First-principles data

## V2Ga2C in P63/mmc
r2SCAN meta-GGA results
shear modulus: 98 GPa
Young modulus: 243 GPa

## F6Ge2O2W in Pc
r2SCAN+rVV10 results
cell volume per atom: 14.4 Å^3/atom